Calculated properties

[DFT (PBEsol)] MgNi4Zn3 (P4/mmm), in the MgPd4Zn3 lattice: theoretical band gap = 0.00 eV
[r²SCAN-L] Pd3Zn2In (P4/mmm), -3.6% [100] uniaxial strain, lateral dimensions fixed: theoretical band gap = 0.00 eV
[DFT (LDA)] Sr2Ge3Se8 (C2/m), at p = 1 GPa: theoretical band gap = 0.00 eV
[optB88-vdW] Ge2Sb2Se5 (P-3m1), +1% [1-100] uniaxial strain, lateral dimensions fixed: theoretical band gap = 0.00 eV
[HSE06@PBE] Al2SeS, sheet: theoretical band gap = 2.76 eV
[DFT (r2SCAN)] Au8Ge (I4/mmm): theoretical band gap = 0.00 eV
[DFT (PBEsol)] In2B2PAs3 (Cm), ε_biax = +1.5% in the (010) plane, all other strains zero: theoretical band gap = 0.00 eV
[GW (G0W0@HSE06)] Na3Ba3As2Bi (P-62m): theoretical band gap = 1.65 eV